Calculated properties

glassy InGaZnO4, Ga atom (bonded to 4 O; 3.12 Å from the defect) at an O vacancy holding two H (charge 0; as two H on metals; the missing O was bonded to 3 In and 1 Zn; nearest metals Zn at 1.9 Å, In at 2.2 Å, In at 2.2 Å, In at 2.3 Å and Zn at 3.0 Å) by LAK on r2SCAN geometries (remark: such values missed their lab check; a learned potential made the glass) -> quadrupole coupling C_Q of ⁷¹Ga 9.2 MHz